ordered Ba0.5Sr0.5MgSi0.25Ge0.75 (I4mm, no. 107) was studied in optB88-vdW (remark: doubtful: it includes the strain energy of another functional's geometry), where its energy of mixing from BaSrMg2Si2 and BaSrMg2Ge2 in the P4mm structure equals -1.127 meV/atom.